* gas-phase silylation reaction SiHCl3 + Si2Cl6 → SiHCl2SiCl3 + SiCl4: r²SCAN-D4//ωB97X-D3(BJ) (remark: not checked against measurements) reaction enthalpy at 298 K 8.4 kJ/mol
* clean NiAl(110) surface, C atom (bonded to 3 H and N; one of 6 alike) of intact adsorbed HfCp(NMe2)3, areal coverage of 1.08 per square nanometer: RPBE ΔSCF on r²SCAN+rVV10 geometries (remark: its lab check passed, but had no case like this; the hole is probably overscreened in this small cell) core-level C 1s binding energy (from the Fermi level, calibrated to one measured line) 285.76 eV